First-principles data

Within PBEsol on HSE06 geometries, the complex formed by a zinc dopant on an aluminum site and a lithium dopant on an aluminum site in wurtzite aluminium nitride (charge 0, spin 3/2, about Cs symmetry, nucleus: Al with 4 N at 1.86 to 1.89 Å, 3.82 Å from the atom with the most spin, mean of 2 alike) (remark: the isotropic part lacks core polarization) is found to have an isotropic ²⁷Al hyperfine coupling a of -7.19 MHz and an axial ²⁷Al hyperfine coupling b (A∥ = a + 2b) of 0.58 MHz.